Computed values

We ran hybrid DFT (HSE06) on a Mg–Zn defect pair (Mg_Zn–Zn_Ga) in IGZO (P2/m) (Ga and Zn ordered in rows, charge 0, spin 1/2, about C1 symmetry, nucleus: Ga with 5 O at 1.88 to 2.00 Å, 1.94 Å from the atom with the most spin) (remark: the isotropic part lacks core polarization) and found that its isotropic ⁶⁹Ga hyperfine coupling a is -66.9 MHz and its axial ⁶⁹Ga hyperfine coupling b (A∥ = a + 2b) is 1.12 MHz.